DFT results

ωB97M-V//ωB97X-D3(BJ) gives the gas-phase dissociative electron attachment e⁻ + GaMe2Cl → GaMeCl + CH3⁻ (remark: not checked against measurements) a 0 K thermochemical limit for the reaction of 3.15 eV. B2GP-PLYP-D3(BJ)//ωB97X-D3(BJ) predicts that dissociative electron ionisation of isolated Mo(NH2)4 (products: Mo(NH2)3, NH2⁺, 2 e⁻) (remark: not checked against measurements) has a 0 K thermochemical limit for the reaction of 14.12 eV. B2GP-PLYP-D3(BJ)//ωB97X-D3(BJ) gives the gas-phase dissociative ionization e⁻ + GaCl2(OMe) → GaCl(OMe) + Cl⁺ + 2 e⁻ (remark: not checked against measurements) a 0 K thermochemical limit for the reaction of 17.07 eV. ωB97M-V//ωB97X-D3(BJ) gives the gas-phase dissociative electron attachment e⁻ + GaMe3(PMe3) → GaMe2(PMe3)⁻ + CH3 (remark: not checked against measurements) a 0 K thermochemical limit for the reaction of 2.80 eV. r2SCAN-D4//ωB97X-D3(BJ) gives the gas-phase electron-impact dissociative ionization RuH2F2 + e⁻ → RuH2F⁺ (rearranged) + F + 2e⁻ (remark: not checked against measurements) a 0 K thermochemical limit for the reaction of 13.56 eV. r2SCAN-D4//ωB97X-D3(BJ) gives the gas-phase dissociative electron attachment e⁻ + Ru(CO)2(PMe3) → Ru(CO)2⁻ + PMe3 (remark: not checked against measurements) a 0 K thermochemical limit for the reaction of 0.48 eV. ωB97M-V//ωB97X-D3(BJ) predicts that dissociative electron ionisation of isolated GaCl3(C2H4) (products: GaCl3, C2H4⁺, 2 e⁻) (remark: not checked against measurements) has a 0 K thermochemical limit for the reaction of 10.70 eV. CCSD(T)//ωB97X-D3(BJ) gives dissociative electron ionisation of isolated GaF(OH)2 (products: GaF(OH), OH⁺, 2 e⁻) (remark: not checked against measurements) a 0 K thermochemical limit for the reaction of 17.33 eV. r2SCAN-D4//ωB97X-D3(BJ) gives the gas-phase dissociative electron attachment e⁻ + TeMe(vinyl) → Te(vinyl)⁻ + CH3 (remark: not checked against measurements) a 0 K thermochemical limit for the reaction of 0.13 eV. B2GP-PLYP-D3(BJ)//ωB97X-D3(BJ) gives the gas-phase dissociative ionization e⁻ + RhCp(NH3) → Rh(NH3)⁺ + Cp + 2 e⁻ (remark: not checked against measurements) a 0 K thermochemical limit for the reaction of 9.50 eV. r2SCAN-D4//ωB97X-D3(BJ) gives the loss of Cl⁻ from COCl2 on gas-phase electron attachment to leave neutral ClCO (remark: not checked against measurements) a 0 K thermochemical limit for the reaction of -0.30 eV. PBE0-D3(BJ)//ωB97X-D3(BJ) predicts that the gas-phase dissociative ionization e⁻ + CoOI → CoO + I⁺ + 2 e⁻ (remark: not checked against measurements; includes a large, rough spin-orbit shift) has a 0 K thermochemical limit for the reaction of 13.29 eV. PBE0-D3(BJ)//ωB97X-D3(BJ) predicts that the dissociative (e, 2e) ionization of an isolated (CuH)2 cluster into CuH⁺ and CuH (remark: not checked against measurements) has a 0 K thermochemical limit for the reaction of 10.62 eV. r2SCAN-D4//ωB97X-D3(BJ) gives the gas-phase reaction e + AuI2 → AuI + I⁺ + 2e (remark: not checked against measurements) a 0 K thermochemical limit for the reaction of 12.71 eV. CCSD(T)//ωB97X-D3(BJ) predicts that the gas-phase dissociative ionization e⁻ + Mg(NHMe)2 → Mg(NHMe) + NHMe⁺ (rearranged) + 2 e⁻ (remark: not checked against measurements) has a 0 K thermochemical limit for the reaction of 9.20 eV. r2SCAN-D4//ωB97X-D3(BJ) predicts that the gas-phase dissociative ionization e⁻ + CH2C≡CH → C2H + CH2⁺ + 2 e⁻ (parent molecule: propargyl radical) (remark: not checked against measurements) has a 0 K thermochemical limit for the reaction of 16.87 eV. r2SCAN-D4//ωB97X-D3(BJ) predicts that the gas-phase EI fragmentation pathway Pd(PF3)3 + e⁻ → [Pd(PF3)2]⁺ + PF3 + 2e⁻ (remark: not checked against measurements) has a 0 K thermochemical limit for the reaction of 9.65 eV. B2GP-PLYP-D3(BJ)//ωB97X-D3(BJ) predicts that the gas-phase dissociative electron attachment e⁻ + IrCp(PH3) → IrCp⁻ + PH3 (remark: not checked against measurements) has a 0 K thermochemical limit for the reaction of 1.41 eV. r2SCAN-D4//ωB97X-D3(BJ) gives the gas-phase dissociative ionization e⁻ + Zr(OMe)2 → Zr(OMe) + OCH3⁺ (rearranged) + 2 e⁻ (remark: not checked against measurements; a ground state's spin is unsure) a 0 K thermochemical limit for the reaction of 12.31 eV. r2SCAN-D4//ωB97X-D3(BJ) gives the gas-phase reaction e + SF4Cl → SF4 + Cl⁺ + 2e (remark: not checked against measurements) a 0 K thermochemical limit for the reaction of 13.62 eV. CCSD(T)//ωB97X-D3(BJ) predicts that the loss of F⁻ from CF3COOH on gas-phase electron attachment to leave neutral CF2C(O)OH (parent molecule: trifluoroacetic acid) (remark: not checked against measurements) has a 0 K thermochemical limit for the reaction of 1.76 eV. CCSD(T)//ωB97X-D3(BJ) predicts that the loss of Cl⁻ from CHFClI on gas-phase electron attachment to leave neutral CHFI (remark: not checked against measurements) has a 0 K thermochemical limit for the reaction of -0.14 eV. PBE0-D3(BJ)//ωB97X-D3(BJ) gives the gas-phase dissociative electron attachment e⁻ + ZnH(tBu) → Zn(tBu)⁻ + H (remark: not checked against measurements) a 0 K thermochemical limit for the reaction of 2.21 eV. r2SCAN-D4//ωB97X-D3(BJ) gives the O-loss channel forming TaI⁻ in DEA to gaseous TaOI (remark: not checked against measurements; a ground state's spin is unsure) a 0 K thermochemical limit for the reaction of 6.92 eV.